DFT results

Crystal, Space group, Case, Theory, Remark, Result
the reaction CH3CH(CH3)OH* → CH3CH(CH3)O* + H* on Ru(0001) precovered with 1.3 dmbd per nm², -, "1.59 nm² cell, dmbd: 2,3-dimethylbutadiene", harmonic transition-state theory on optB88-vdW//rev-vdW-DF2, "the same calculation in rev-vdW-DF2 missed its lab check on clean surfaces' barriers; any barrier to entering the layer is left out; may be too fast, as any rise to the separated fragments isn't counted", "log10 of the reactive sticking coefficient at 300 °C, neglecting site blocking by the layer 0.0"
indium monophosphide, F-43m, "recoiling P atom, one 10.9 eV recoil event along [0.75 0.4 1] in a 144-atom cell at 0 K, 4-fold coordinated by In, launched 54° from the vector to a bonded neighbour, initial line of flight passing 1.4 Å from the P atom 3.9 Å ahead", r²SCAN, "not checked against measurements; may be off, as a trajectory didn't conserve energy well", trajectory's peak potential energy above that of the defect-free crystal 8.90 eV
Ga(CH3)3 + BBr3 → Ga(CH3)2Br + BBr2CH3 ligand-exchange transition state in the gas phase, -, S = 0 pathway, ωB97X-D3(BJ), -, r(B–C) for the bond being formed 2.45 angstrom; Mayer bond index for the forming B-C bond 0.27
"HfO2(001) (monoclinic, hydroxylated, 7.6 bridging OH/nm²)", -, "band of the antisymmetric Hf-O stretch of O bonded to three Hf (the 3rd highest in wavenumber of 3 such; one mode per cell) at the reacting site after the step O-H* + O-HfCl3* → (O)2HfCl2* + HCl (earlier: HfCl4 binds at O-H and loses Cl as HCl; one surface proton had also moved), 1.1 nm² supercell", r2SCAN+rVV10, "not checked against measurements; the product may have lower forms; less sure, as it couples to atoms that were held", surface-normal component of the infrared intensity per cell 1.2 km/mol
pristine W(110), -, "C atom (in C11H10Co2O5; bonded to O and Co, and to 3 W of the surface; one of 3 alike) of the adsorbed product of the step CCTBA → CO* + C11H10Co2O5* (CCTBA dissociates at its Co-C bond), surface coverage 0.88 nm⁻²", RPBE ΔSCF on r2SCAN+rVV10 geometries, not checked against measurements; the product may have lower forms, "core-level C 1s binding-energy shift (relative to C bonded to O and Co in gaseous CCTBA, a mean over 6 such atoms, after adding the adsorbate-free surface's work function) -3.41 eV"
outward diffusion of F at the Cu(100) surface, -, "the most weakly bound atom of an adsorbed layer of 10.2 F atoms/nm² (6 per cell), with the others left on the surface, from its most stable site 2.15 to 4.3 Å deep to that on the surface", BEEF-vdW on rescaled rev-vdW-DF2 geometries, "not checked against measurements; a host atom moved far off its site; metastable, as a structure with a displaced host atom lies lower; a lower route may have been missed; the saddle leads to a state with another adatom moved; not the effective barrier, as the route passes a lower minimum that would trap the atom", "energy of the saddle point relative to the starting site, without zero-point energy 0.04 eV"
"chlorinated rutile TiO2(110), with 2.6 terminal Cl and 2.6 bridging Cl per nm²", -, "S atom (bonded to H and C, and to Ti of the surface; donating an H bond to O) of intact adsorbed EtSH, surface coverage 0.87 nm⁻²", PBEsol ΔSCF on r2SCAN+rVV10 geometries, not checked against measurements, S 2p3/2 binding energy shift vs. S bound to H and C in gaseous EtSH 0.06 eV
a-In–Ga–Zn–O with cation ratio In:Ga:Zn = 1:3:6, -, "O atom (neighbours Ga at 1.83 Å (which has 4 O), Zn at 1.90 Å (4 O), Zn at 2.08 Å (4 O); 2.6 Å from the defect) at an O vacancy with one H 2.5 Å away (charge -1; as H on metal; the missing O was bonded to 1 Ga and 2 Zn; the metals nearest to the vacant site are Zn at 1.3 Å, Ga at 1.7 Å, Ga at 2.8 Å, Zn at 2.9 Å and Zn at 3.4 Å)", LAK ΔSCF on r2SCAN geometries, "not checked against measurements; a learned potential made the glass; metals trap two of the electrons, and in HSE06 such forms are almost never as stable as charge +1; without the cell's charged background, about 0.2 eV higher per unit of positive charge", O 1s XPS binding energy shift vs. the mean over O atoms in the defect-free film -0.52 eV
amorphous Ga-Zn-O with Ga:Zn = 5:1, -, "Ga atom (neighbours O at 1.87, 1.92, 1.96 and 1.97 Å; H at 1.69 Å; nearest metal Zn at 2.77 Å; 1.69 Å from the defect) at an O vacancy holding two H (charge 0; as two H on metals; the missing O was bonded to 3 Ga; nearest metals Ga at 1.8 Å, Ga at 2.1 Å, Ga at 2.2 Å, Ga at 3.1 Å and Zn at 3.4 Å)", r²SCAN, not checked against measurements; a learned potential made the glass; with the core hole its sign may differ, initial-state gallium 1s core-electron binding energy minus its mean value in the film without defects 0.15 eV; initial-state ΔBE(Ga 1s) vs. the same atom without the defect 0.11 eV
"N(CH3)2(ads) → CH3NCH2(ads) + H(ads) on NiSi(010) (Ni/Si termination, b < a < c)", -, -, optB88-vdW//rev-vdW-DF2, "the same calculation in rev-vdW-DF2 missed its lab check; the barrier may be too low, as DFT didn't follow the whole path", "intrinsic activation energy of the surface step, from the adsorbed reactant 0.71 eV"
MgZn3Se4, P-43m, "Hf on Zn's site, an ordered alloy", HSE06, -, ZPL for capture of a valence-band hole (initial charge state +1) 1.84 eV; relaxation energy for hole capture in charge state +1 0.34 eV; mean phonon energy Eph for capture of a hole by the +1 charge state 26 meV; lower limit of the Huang-Rhys parameter for hole capture at q = +1 12.9; classical activation barrier to radiationless hole capture at a centre of charge +1 1.64 eV; emission peak energy for radiative hole capture in charge state +1 1.50 eV
zinc-blende boron monoarsenide, -, "Ni_{B} defect, most stable configuration of each charge state", DD-r2SCAN, not checked against measurements, "minimum principal component of the elastic dipole tensor, charge state -1, Fermi level at the valence band maximum (positive for expansion) 6.4 eV; second-largest principal value of the elastic dipole tensor Pij at q = -1 with the Fermi level at the valence band edge (positive sign for expansion) 7.0 eV; P_max(q = -1, EF = E_VBM), largest eigenvalue of the elastic dipole tensor (positive = expansion) 15.8 eV"
a parallel bilayer of boron phosphide in Ab Bc stacking, -, "sites lettered from the bottom, anions in capitals", LDA, not checked against measurements, calculated band gap 0.67 eV
wurtzite AlN, P63mc, "Ir on Al's site, net spin 2 μB at charge 0 and 3 μB at charge -1", HISS, "from an extrapolated curve; such barriers missed their lab check, and real ones can be far lower", "hole capture barrier Eb (classical, CCD, initial charge state q = -1) 2.04 eV"
trigonally bonded (sp²) a-BN, -, "reaction B-N + HCl → B-Cl + H-N of one molecule with one B-N bond, breaking one 1.44 Å bond, chosen for its low saddle-point energy, between an attacked B with 3 N ligands and a leaving N linking 3 B at 106° and 112° to the bond", rev-vdW-DF2 on r2SCAN+rVV10 geometries, "barely checked against measurements; the glass is a bond-switching model; probably about 0.2 eV too low, to judge by coupled cluster on molecules; the highest of 2 saddles", TS energy (relative to the isolated molecule and bare glass) -0.49 eV
"hydroxylated α-cristobalite SiO2(101) (single silanols, 4.9 OH/nm²)", -, "O atom (in C13H17O4Zr; bonded to C and O; accepting an H bond from O; one of 2 alike) of the adsorbed product of the step O-Zr(MeCp)2(OMe)* + O3 → O-Zr(MeCp)(OMe)(MeCpO3)* (earlier: Zr(MeCp)2Me(OMe) binds at O-H and loses Me as CH4), surface coverage 0.61 nm⁻²", r2SCAN ΔSCF on r2SCAN+rVV10 geometries, "not checked against measurements; the product may have lower forms; less sure, as electrons probably drifted into a level that the hole pulls down", ΔBE(O 1s) vs. O bonded to O in O3(g) -2.45 eV; final-state effect on the oxygen 1s core-level shift from oxygen bonded to another O atom in an isolated O3 molecule -2.11 eV
CaF2, Fm-3m, "La on Ca's site next to interstitial F, in its lowest form at each charge", HSE06, not checked against measurements, "relaxation volume ΔV_rel of the 0 charge state 14.2 Å3; (dE_f/dε_∥)_min over orientations, (001) biaxial strain, tension positive, q = 0 -120 meV/%; biaxial strain coefficient of the defect formation energy ((001) plane, tensile positive), highest value over all orientations, charge state 0 -104 meV/%; strain sensitivity of the defect formation energy under [110] uniaxial tensile stress, signed minimum over orientations (q = 0) -31 meV/%; dE_f/dε for uniaxial stress ∥ [110] (ε > 0 in tension, q = 0, max. over orientations) -27 meV/%"
IrSi, Pnma, "Au migration by the vacancy mechanism, on Ir's site, paired with a vacancy of Ir, axes b < a < c", optB86b-vdW on r2SCAN geometries, not checked against measurements, solute–vacancy binding enthalpy at 0 K (positive when the pair is bound) 0.04 eV
osmium monosilicide, Pm-3m, "free-standing 0.42 nm thick (111) film, 5 atomic planes, top and bottom surfaces terminated by silicon", r²SCAN, -, "electronic density of states at the Fermi energy, N(EF) 0.814 states/(eV atom)"
product adduct in the gas-phase ligand-exchange reaction of RuF5 with SiCl4 to give RuClF4 and SiCl3F, -, quartet electronic state, PW6B95-D3(BJ)//ωB97X-D3(BJ), not checked against measurements, enthalpy relative to the separated reactants at 298 K -158.1 kJ/mol
H in place of one Mo atom 2.3 Å below the stepped Mo(321) surface, -, "H sits at the side of the vacancy, whose formation is included", RPBE on rescaled rev-vdW-DF2 geometries, "the same calculation in rev-vdW-DF2 missed its lab check on pure metals; metastable, as a structure with a displaced host atom lies over 1 eV lower", "energy to substitute H for Mo, with H from ½ H2(g) and Mo returned to Mo(s) 2.58 eV; segregation energy relative to the equivalent site 4.0 Å below the surface (negative if this site is favored) 0.05 eV"
amorphous Ga-Zn-O with Ga:Zn = 1:2, -, "O atom (bonded to 1 Ga and 2 Zn; 3.19 Å from the defect) at an O vacancy holding one H (charge +1; as H on metal; the missing O was bonded to 1 Ga and 2 Zn; nearest metals Ga at 1.7 Å, Zn at 2.0 Å, Zn at 2.1 Å, Ga at 3.0 Å and Zn at 3.4 Å)", r²SCAN, such values missed their lab check; a learned potential made the glass, ¹⁷O quadrupolar coupling constant C_Q -3.55 MHz; η (EFG) 0.82
the reaction H2O* + O* → 2 OH* on Si/Ti-terminated Ti5Si3(0001), -, -, harmonic transition-state theory on optB88-vdW//rev-vdW-DF2, "the same calculation in rev-vdW-DF2 missed its lab check on barriers; the program warned about an electronic state; an adsorbed atom has sunk below the surface; the barrier may be too low, as DFT didn't follow the whole path", "log10(kf/s⁻¹) at 200 °C, per site at unit coverages 3.0; log10(kf/s⁻¹) at 300 °C, per site at unit coverages 4.5; log10(kf/s⁻¹) at 400 °C, per site at unit coverages 5.6"
"TaN(111)(Ta-terminated)/Hf0.5Zr0.5O2(001)/TaN(111)(Ta-terminated) supercell in short circuit, with Hf0.5Zr0.5O2 in the monoclinic P21/c phase", -, "8 cation planes thick, ordered alloy, clamped to the polar phase's lattice, twofold axis a along the polar phase's long axis, rock-salt TaN strained to fit the film, abrupt single-domain model, planes counted from an interface, mean of both sides", r2SCAN+rVV10, not checked against measurements, PDOS of cation plane 1 at the Fermi level 0.11 per eV per cation; PDOS of cation plane 2 at the Fermi level 0.0064 per eV per cation; PDOS of cation plane 3 at the Fermi level 0.00066 per eV per cation; PDOS of cation plane 4 at the Fermi level 6.3e-05 per eV per cation